formula & space group & system & method & theoretical smallest valence-to-conduction band gap at the same k-point [eV] \\
\hline
PbSb2O6 & P-31m & +0.5% biaxial strain in the (11-20) plane & r2SCAN0 & 4.693 \\
tetragonal ordered Sn₀.₅Ge₀.₅O₂ & P4̄2₁m, #113 & - & HSEsol & 2.803 \\